DFT results

compound; space group; system; theory; remark; result
CaBi2Ta2O9; Cmc21; O vacancy, site 4a at 0 0.33 0.43; r2SCAN with HSE06 band edges; further charges may be stable; "zero phonon line (hole capture at charge +1) 3.69 eV; relaxation energy (hole capture at charge +1) 1.16 eV; mean phonon energy (hole capture at charge +1) 57 meV; lower bound on the Huang Rhys factor (hole capture at charge +1) 20.5; classical barrier to nonradiative capture (hole capture at charge +1) 1.37 eV; emission peak if radiative (hole capture at charge +1) 2.53 eV"
gallium orthovanadate; No. 12; chlorine-on-oxygen substitution (Cl(O)), site 4i at 0.14 0 1.0; r2SCAN with HSE06 band edges; further charges may be stable; "zero phonon line (hole capture at charge 0) 2.49 eV; relaxation energy (hole capture at charge 0) 0.54 eV; mean phonon energy (hole capture at charge 0) 83 meV; lower bound on the Huang Rhys factor (hole capture at charge 0) 6.5; classical barrier to nonradiative capture (hole capture at charge 0) 1.77 eV; emission peak if radiative (hole capture at charge 0) 1.95 eV"
lithium azide; No. 12; carbon-on-nitrogen substitution (C(N)), site 2d at 0 0.5 0.5; r2SCAN with HSE06 band edges; further charges may be stable; "zero phonon line (electron capture at charge 0) 2.68 eV; relaxation energy (electron capture at charge 0) 1.15 eV; mean phonon energy (electron capture at charge 0) 57 meV; lower bound on the Huang Rhys factor (electron capture at charge 0) 20.4; classical barrier to nonradiative capture (electron capture at charge 0) 0.51 eV; emission peak if radiative (electron capture at charge 0) 1.53 eV"
strontium yttrium aluminum oxide Sr6Y2Al4O15; No. 5; magnesium-on-yttrium substitution (Mg(Y)); r2SCAN with HSE06 band edges; -; "zero phonon line (electron capture at charge 0) 4.41 eV; relaxation energy (electron capture at charge 0) 1.28 eV; mean phonon energy (electron capture at charge 0) 54 meV; lower bound on the Huang Rhys factor (electron capture at charge 0) 23.9; classical barrier to nonradiative capture (electron capture at charge 0) 1.91 eV; emission peak if radiative (electron capture at charge 0) 3.13 eV"
akimotoite (MgSiO3); R-3; F on O's site; r2SCAN with HSE06 band edges; -; "zero phonon line (hole capture at charge -1) 6.42 eV; relaxation energy (hole capture at charge -1) 2.73 eV; mean phonon energy (hole capture at charge -1) 60 meV; lower bound on the Huang Rhys factor (hole capture at charge -1) 45.5; classical barrier to nonradiative capture (hole capture at charge -1) 1.25 eV; emission peak if radiative (hole capture at charge -1) 3.69 eV"
YAB (yttrium aluminium borate); No. 155; magnesium-on-yttrium substitution (Mg(Y)); r2SCAN with HSE06 band edges; further charges may be stable; "zero phonon line (electron capture at charge 0) 6.03 eV; relaxation energy (electron capture at charge 0) 1.34 eV; mean phonon energy (electron capture at charge 0) 101 meV; lower bound on the Huang Rhys factor (electron capture at charge 0) 13.2; classical barrier to nonradiative capture (electron capture at charge 0) 4.12 eV; emission peak if radiative (electron capture at charge 0) 4.70 eV"
stibnite diantimony trisulfide; -; antimony vacancy (V(Sb)), site 4c at 0.03 0.25 0.17; r2SCAN+rVV10 with HSE06 band edges; further charges may be stable; "zero phonon line (electron capture at charge +3) 1.58 eV; relaxation energy (electron capture at charge +3) 1.23 eV"
α-PbO2-type tin(IV) oxide; -; sulfur-on-oxygen substitution (S(O)); r2SCAN with HSE06 band edges; further charges may be stable; "zero phonon line (hole capture at charge 0) 1.79 eV; relaxation energy (hole capture at charge 0) 0.90 eV; mean phonon energy (hole capture at charge 0) 41 meV; lower bound on the Huang Rhys factor (hole capture at charge 0) 22.0; classical barrier to nonradiative capture (hole capture at charge 0) 0.22 eV; emission peak if radiative (hole capture at charge 0) 0.89 eV"
sodium samarium bromide Na3SmBr6; No. 148; antisite samarium on the sodium sublattice (Sm(Na)), site 6c at 0 0 0.31; r2SCAN+rVV10 with HSE06 band edges; -; "zero phonon line (hole capture at charge +1) 3.38 eV; relaxation energy (hole capture at charge +1) 0.94 eV; mean phonon energy (hole capture at charge +1) 17 meV; lower bound on the Huang Rhys factor (hole capture at charge +1) 54.1; classical barrier to nonradiative capture (hole capture at charge +1) 1.58 eV; emission peak if radiative (hole capture at charge +1) 2.44 eV"
LaV2O6(IO3); Pbcm; Zr on La's site; r2SCAN with HSE06 band edges; -; "zero phonon line (hole capture at charge 0) 2.89 eV; relaxation energy (hole capture at charge 0) 0.60 eV; mean phonon energy (hole capture at charge 0) 77 meV; lower bound on the Huang Rhys factor (hole capture at charge 0) 7.7; classical barrier to nonradiative capture (hole capture at charge 0) 2.19 eV; emission peak if radiative (hole capture at charge 0) 2.29 eV"
NaLiB2N2H10; No. 2; hydrogen vacancy (V(H)), site 2i at 0.47 0.59 0.62; r2SCAN with HSE06 band edges; further charges may be stable; "zero phonon line (hole capture at charge 0) 3.50 eV; relaxation energy (hole capture at charge 0) 1.86 eV; mean phonon energy (hole capture at charge 0) 98 meV; classical barrier to nonradiative capture (hole capture at charge 0) 0.36 eV; emission peak if radiative (hole capture at charge 0) 1.64 eV; emission width at 300 K (hole capture at charge 0) 1.03 eV"
bismuth scandium oxide; No. 15; fluorine-on-oxygen substitution (F(O)), site 8f at 0.15 0.03 0.83; r2SCAN with HSE06 band edges; -; "zero phonon line (hole capture at charge 0) 3.49 eV; relaxation energy (hole capture at charge 0) 1.72 eV; mean phonon energy (hole capture at charge 0) 29 meV; lower bound on the Huang Rhys factor (hole capture at charge 0) 60.3; classical barrier to nonradiative capture (hole capture at charge 0) 0.45 eV; emission peak if radiative (hole capture at charge 0) 1.77 eV"